Formula  Case  Functional  Remark  Energy of mixing from In2SeS and In2SeTe as such sheets [meV/atom]
In4SSe2Te  2D form  HSE06 hybrid DFT  doubtful: it includes the strain energy of another functional's geometry  -3.394
In8S3Se4Te  2D form  PET-OMat-S (machine-learned potential)  doubtful: the cell and its end members may not have kept one structure  -3.623